Simulation summary

formula  system  functional  remark  onset energy of the oxygen K-edge NEXAFS spectrum at the 0.25 Mb level [eV]  center of gravity of the O K-edge absorption from 528 to 548 eV [eV]  1st peak energy in O K-XANES (of 2 peaks) [eV]  O K-edge absorption peak energy (2nd of 2 peaks) [eV]
InGaZnO4 (amorphous, low density, 5.24 g/cm³)  O atom (of a hydroxyl; neighbours Ga at 1.86 Å (which has 4 O), Ga at 1.93 Å (4 O); H at 0.997 Å; 1.0 Å from the defect) at interstitial H (charge +1; as a hydroxyl; nearest metals Ga at 2.4 Å, Ga at 2.5 Å, Zn at 2.9 Å, Zn at 3.1 Å and Ga at 3.2 Å), 1 eV broadening, energy scale calibrated to ZnO's measured peak  r2SCAN with half a core hole  such values missed their lab check; a learned potential made the glass  534.64  540.71  540.6  544.5